Simulation summary

Calculations on a short-circuited metal-ferroelectric-metal capacitor with (001)-oriented Pca21 Hf₀.₅Zr₀.₅O₂ and RuAl(110) electrodes (8 cation planes thick, ordered alloy, CsCl-type RuAl strained to fit the film, abrupt single-domain model, polarization counted from cubic fluorite, with 1/2 N added for each outermost cation at its top interface, polarized toward the top interface, at the interface that the polarization points away from) with r²SCAN+rVV10 (remark: not checked against measurements) yield a number of contacts per unit area between film O and electrode Al atoms of 7.6 per nm², a minimum O(film)–Al(electrode) interatomic distance d_min of 1.82 Å, a mean contact distance between the film's oxygen and the electrode's aluminum atoms of 1.86 Å, a number of contacts per unit area between film O and electrode Ru atoms of 11.4 per nm², a minimum O(film)–Ru(electrode) interatomic distance d_min of 2.13 Å and a mean contact distance between the film's oxygen and the electrode's ruthenium atoms of 2.22 Å.